{"compound": "C solute at the 52.2° asymmetric (3 -4 0)/(2 -11 10) boundary, Σ75, in FCC Rh", "system": "lowest arrangement found, 5.54 solute atoms per nm²", "method": "r2SCAN", "remark": "the solute changed the boundary's structure; a lower structure may exist", "minimum C–Rh separation [angstrom]": 1.94, "avg. Bader charge (C solutes) [e]": -0.54, "average volume of the Voronoi polyhedra around the C solute atoms [Å^3]": 9.9}